U2N3 (uranium sesquinitride) in #164, (10-11) slab, 8.3 Å thick film by DFT (PBEsol) -> average distance from each atom to its closest neighbor 2.168 Å, film thickness measured between the outermost atomic centers 7.429 Å, minimum interatomic distance 2.070 Å
Ga3CuEu(100) surface in #107, 4.2 Å thick film by DFT (PBEsol) (remark: not the ground state) -> average distance from each atom to its closest neighbor 2.584 Å, film thickness measured between the outermost atomic centers 2.417 Å, minimum interatomic distance 2.450 Å
CaAuZn3 in I4mm, (100) surface, 6.1 Å film by DFT (r2SCAN) -> average distance from each atom to its closest neighbor 2.622 Å, film thickness measured between the outermost atomic centers 4.156 Å, minimum interatomic distance 2.475 Å
HT-PtTiGe(001) surface, 15.0 Å thick film by DFT (r2SCAN) -> average distance from each atom to its closest neighbor 2.531 Å, film thickness measured between the outermost atomic centers 13.73 Å, minimum interatomic distance 2.430 Å
RuCoNi in Pmm2, (010) surface, 5.3 Å film by DFT (PBEsol) -> average distance from each atom to its closest neighbor 2.445 Å, film thickness measured between the outermost atomic centers 3.570 Å, minimum interatomic distance 2.418 Å
AgMo3(010) surface in #65, 6.5 Å thick film by DFT (r2SCAN) -> average distance from each atom to its closest neighbor 2.656 Å, film thickness measured between the outermost atomic centers 4.568 Å, minimum interatomic distance 2.597 Å
Co2Ir2Ru, (0001) thin film, ca. 10 Å thick, in the ordered crystal's own setting, outermost Ir sites occupied by Ag by DFT (PBEsol) -> average distance from each atom to its closest neighbor 2.557 Å, geometric thickness (center to center of the outermost atoms) 8.484 Å, nearest-neighbour distance from a substitution site to the rest of the slab 2.720 Å
Ni3Pd(11-20) surface in #166, 7.7 Å thick film by DFT (PBEsol) -> average distance from each atom to its closest neighbor 2.392 Å, film thickness measured between the outermost atomic centers 6.805 Å, minimum interatomic distance 2.324 Å
Rb2NiS2, (010) film, about 11 Å thick (on the ordered crystal's own axes), with O for the outermost S by DFT (PBEsol) -> average distance from each atom to its closest neighbor 2.436 Å, geometric thickness (center to center of the outermost atoms) 8.734 Å, nearest-neighbour distance from a substitution site to the rest of the slab 2.057 Å
ZnPdLaGe2(100) surface in #119, 6.3 Å thick film by DFT (r2SCAN) (remark: doubtful: the cell's symmetry or starting geometry may have kept it from a lower structure) -> average distance from each atom to its closest neighbor 2.649 Å, film thickness measured between the outermost atomic centers 4.715 Å, minimum interatomic distance 2.451 Å
ZnCd3S2Te2(11-20) surface in #156, 6.4 Å thick film by hybrid DFT (HSE06) -> average distance from each atom to its closest neighbor 2.494 Å, film thickness measured between the outermost atomic centers 5.094 Å, minimum interatomic distance 2.257 Å
HfGeTe(100) surface in #129, 5.8 Å thick film by DFT (PBEsol) -> average distance from each atom to its closest neighbor 2.811 Å, film thickness measured between the outermost atomic centers 4.077 Å, minimum interatomic distance 2.693 Å
Ga2In3P5(100) surface in #119, 8.0 Å thick film by hybrid DFT (HSE06) -> average distance from each atom to its closest neighbor 2.434 Å, film thickness measured between the outermost atomic centers 6.731 Å, minimum interatomic distance 2.328 Å
KICl2 (potassium dichloroiodate(I)) in #15, (001) slab, 13.0 Å thick film by hybrid DFT (HSE06) -> average distance from each atom to its closest neighbor 2.695 Å, film thickness measured between the outermost atomic centers 10.78 Å, minimum interatomic distance 2.522 Å
CuMgS2(11-20) surface in #156, 7.6 Å thick film by DFT (r2SCAN) -> average distance from each atom to its closest neighbor 2.264 Å, film thickness measured between the outermost atomic centers 6.375 Å, minimum interatomic distance 2.171 Å
Sr2ZnPAs in P21/m, (100) surface, 21.1 Å film by hybrid DFT (HSE06) -> average distance from each atom to its closest neighbor 2.602 Å, film thickness measured between the outermost atomic centers 19.22 Å, minimum interatomic distance 2.272 Å